Simulation summary

Task: estimate the DFT (PBE) result for hexagonal NdMg3 in P63/mmc.
Answer: ΔHf -0.10 eV per atom

Task: estimate the DFT (PBE) result for tetragonal Nb5Pd4P4 in I4/m.
Answer: ΔHf -0.78 eV per atom